CdGeBr6, sheet / WC / calculated minimum direct band gap: 1.540 eV
tetragonal La2YAl3O9 in P4/mmm / HSE06@PBE / calculated minimum direct band gap: 5.338 eV